Simulation summary

| Formula | Case | Functional | Remark | Δ‡G at 25 °C (greatest increase from the reactants or any preceding local minimum) [kJ/mol] | log10 of the pseudo-first-order Eyring rate constant per bond in s⁻¹ at 25 °C and 1 mol/L etchant |
|---|---|---|---|---|---|
| aqueous cleavage of the Si-O bond of Si(OSiH3)2(O⁻)-OSiH3 (a cluster model of SiO2 in an alkali) by HF | 3 additional explicit H₂O, etchant at 1 mol L⁻¹, associative reaction path | ωB97M-V/C-PCM//B3LYP-D4 | this method missed its lab check | 44.4 | 5.0 |